Calculations on an O atom (bonded to 2 In and 2 Zn; 3.75 Å from the defect) at an O vacancy (charge +2; the missing O was bonded to 2 In and 2 Zn; nearest metals Zn at 1.6 Å, Zn at 1.9 Å, In at 2.5 Å, In at 2.6 Å and Ga at 3.0 Å) in amorphous InGaZnO4 (cooled at 270 K/ps) with r²SCAN (remark: such values missed their lab check; a learned potential made the glass; includes a lasting rearrangement of the glass) yield a nuclear quadrupole coupling constant C_Q of ¹⁷O of 3.56 MHz and an asymmetry parameter of the nuclear quadrupole interaction of 0.83. Calculations on the F_i–Zn_Si pair in diamond cubic Si (Fd-3m, cubic) (charge 0, spin 1/2, about Cs symmetry, nucleus: Si with 4 Si at 2.36 Å, 3.7 Å from the atom with the most spin, mean of 2 alike) with DD-PBE0 on HSE06 geometries (remark: the isotropic part lacks core polarization) yield a ²⁹Si isotropic hyperfine coupling constant of -11.4 MHz and a ²⁹Si anisotropic hyperfine parameter b (with A∥ = a + 2b) of -3.71 MHz. Calculations on N at the (10-11)[1-210] symmetric tilt grain boundary in hcp Ru (interstitial segregant, 2.53 atoms/nm² of boundary) with LAK + Landauer transport (remark: the same calculation in r2SCAN missed its lab check on pure metals' clean boundaries) yield a solute-induced increase in specific grain boundary resistance of 0.181 fΩ m², an AR of 0.468 fΩ m², a mean probability of electron backscattering at the interface of 43.2 % and a conductance per area from the Landauer formula of 0.9244 ×10¹⁵ S/m². With ωB97M-V/C-PCM//B3LYP-D4, we obtain for the Si–H bond-breaking reaction of Si(GeH3)2F–H, a cluster model for SiGe, with HF2⁻(aq) (associative pathway, 3 additional explicit waters, etchant concentration 1 mol/L) (remark: this method missed its lab check) a ΔG_RC relative to isolated reactants (T = 25 °C) of 24.8 kJ mol⁻¹, a G(first intermediate, adduct) − G(separated reactants) at 25 °C of 10.2 kJ mol⁻¹, a Gibbs free energy ΔG at 25 °C of the second transition state, in which the Si–F bond forms and hydrogen is transferred, referenced to infinitely separated reactants of 50.6 kJ mol⁻¹, a Gibbs free energy of the second intermediate (adduct) relative to the separated reactants at 25 °C of 47.5 kJ mol⁻¹, a Gibbs energy of the third transition state relative to the separated reactants (Si-H breaks and H transfer, 25 °C) of 56.9 kJ/mol and a ΔG of the product complex vs. separated reactants (25 °C) of -92.6 kJ mol⁻¹. Calculations on scission of surface-bound Mo(PF)F2 into surface-bound MoF2 and PF on Mo(110) with optB88-vdW//rev-vdW-DF2 (remark: this method puts whole depositions too far uphill) yield a reaction energy for separately adsorbed reactants and products of -0.45 eV. Calculations on CO⁺ formation by elimination of neutral Pd(CO)2 from gas-phase Pd(CO)3⁺ with ωB97M-V//ωB97X-D3(BJ) (remark: not checked against measurements) yield a reaction energy for dissociation at 0 K of 6.71 eV. Calculations on C_i in m-HfO2 (charge -1, spin 1/2, about C1 symmetry, nucleus: O with 1 C at 1.43 Å and 3 Hf at 2.10 to 2.28 Å, 1.43 Å from the atom with the most spin) with HSE06 (remark: this charge is never the stable one) yield a p-projected spin magnetization within the atom's PAW sphere of 0.107 electrons. With DD-PBE0 on r²SCAN geometries, we obtain for an extra Ca atom in amorphous Si3N4 (charge 0, mean over cells' lowest sites) (remark: not checked against measurements; a learned potential made the glass; the guest binds to a flaw of the glass in some cells) a solution energy (atomic Ca reference) of -3.68 eV. Calculations on polar orthorhombic (Pca21) HfO2 with Al on 3.12% of the cation sites and Nb on 3.12% of the cation sites (zero external stress, random alloy modelled by one Hf30AlNbO64 SQS) with r²SCAN+rVV10 yield a Born effective charge Z* of Al (average) of 3.50 e, a Born effective charge Z* of Hf (average) of 5.20 e, a Born effective charge Z* of Nb (average) of 6.19 e and a Born effective charge Z* of O (average) of -2.59 e. Calculations on trimethoxy(propyl)silane adsorbed on methylated amorphous SiO2 with 2.8 × 10¹⁴ Si-CH3/cm² and 1.4 × 10¹⁴ OH/cm² (SiOCH model) (slab cell with a surface area of 1.45 nm²) with r²SCAN+rVV10 (remark: not checked against measurements; one patch of a glass that a learned potential made; the slab may have a lower form) yield an energy change on adsorption of the intact molecule (negative if bound) of -1.00 eV. With rev-vdW-DF2//r²SCAN+rVV10, we obtain for benzaldehyde adsorbed on β-Si3N4(0001) with 6.0 NH2 and 6.0 NH per nm² (molecularly adsorbed at 0.67 per nm²) (remark: not checked against measurements) an adsorption energy E_ads (negative = exothermic) of -0.47 eV. With r²SCAN+rVV10//rev-vdW-DF2, we obtain for Ti(CH3C(CH2)CH3)F3 adsorbed on Al-terminated Al3Ti(110) (remark: the same calculation in rev-vdW-DF2 missed its lab check) an E_form using solid Ti and CH4, HF and H2 gases as references of -3.50 eV.